First-principles data

Sn$_{2}$VGa [#160]
functional: rev-vdW-DF2
mean density of states in a window of roughly ±0.2 eV centred on E$_{F}$: 0.879 states/eV per atom
Fermi-surface average of v$_{F}$: 3.590 10⁵ m/s

WLiO$_{2}$ [#166]
functional: RPBE+SOC
mean density of states in a window of roughly ±0.2 eV centred on E$_{F}$: 0.223 states/eV per atom
Fermi-surface average of v$_{F}$: 6.871 10⁵ m/s

ordered AlP$_{0.5}$As$_{0.5}$ [#166]
functional: DFT-r2SCAN
mean density of states in a window of roughly ±0.2 eV centred on E$_{F}$: 0.284 states/eV per atom
Fermi-surface average of v$_{F}$: 7.079 10⁵ m/s

rock-salt TiN
functional: DFT-PBE
mean density of states in a window of roughly ±0.2 eV centred on E$_{F}$: 0.425 states/eV per atom
Hill-averaged shear modulus G$_{H}$: 183.5 GPa
VRH-averaged elastic modulus E: 450.5 GPa
C$_{11}$: 568.6 GPa
C$_{12}$: 129.6 GPa
C$_{44}$: 162.7 GPa
measured: shear modulus 210 GPa (polycrystal, 298 K), Young's modulus 350 GPa, C11 625 GPa (cubic), C12 165 GPa (cubic), C44 170 GPa (cubic)

NbOTe [#65]
functional: DFT-PBEsol
mean density of states in a window of roughly ±0.2 eV centred on E$_{F}$: 0.679 states/eV per atom

NbBiLi$_{2}$Se$_{6}$ [#83]
functional: DFT (LDA)
mean density of states in a window of roughly ±0.2 eV centred on E$_{F}$: 0.360 states/eV per atom

γ-TiCu [P4/nmm], at 2 GPa
functional: rev-vdW-DF2
mean density of states in a window of roughly ±0.2 eV centred on E$_{F}$: 0.609 states/eV per atom
Fermi-surface average of v$_{F}$: 3.771 10⁵ m/s

Fe2MnNi2 [R-3m]
functional: DFT (LDA)
remark: doubtful
mean density of states in a window of roughly ±0.2 eV centred on E$_{F}$: 1.309 states/eV per atom
spin polarisation near the Fermi level: -23.30 %
maximum local spin moment: 1.167 μB

Pd2Ni5 [C2/m], spins ferromagnetic
functional: DFT-PBEsol
mean density of states in a window of roughly ±0.2 eV centred on E$_{F}$: 1.635 states/eV per atom
spin polarisation near the Fermi level: -79.72 %
maximum local spin moment: 0.716 μB

Nb$_{4}$CN$_{3}$ [#164], +1.5% strain along [0001], no Poisson relaxation
functional: DFT-PBEsol
mean density of states in a window of roughly ±0.2 eV centred on E$_{F}$: 0.356 states/eV per atom
energy difference ΔE with respect to the unstrained lattice: 3.687 meV per atom
uniaxial stress (tension positive): 7.506 GPa

PtCo$_{3}$GeSi$_{3}$ [#146]
functional: SCAN
mean density of states in a window of roughly ±0.2 eV centred on E$_{F}$: 0.446 states/eV per atom

Cd$_{4}$CuAs$_{3}$ [#187], at p = 2 GPa
functional: DFT (LDA)
mean density of states in a window of roughly ±0.2 eV centred on E$_{F}$: 0.338 states/eV per atom

Pd [#139]
functional: DFT-PBEsol
mean density of states in a window of roughly ±0.2 eV centred on E$_{F}$: 1.512 states/eV per atom
Fermi-surface average of v$_{F}$: 4.220 10⁵ m/s

TiSSe, nanosheet
functional: DFT-r2SCAN
mean density of states in a window of roughly ±0.2 eV centred on E$_{F}$: 0.201 states/eV per atom

Ta$_{2}$AgSb$_{3}$ [#115]
functional: DFT (LDA)
mean density of states in a window of roughly ±0.2 eV centred on E$_{F}$: 0.503 states/eV per atom

Al$_{2}$Ti [#225]
functional: DFT-PBE
mean density of states in a window of roughly ±0.2 eV centred on E$_{F}$: 0.676 states/eV per atom
Fermi-surface average of v$_{F}$: 4.240 10⁵ m/s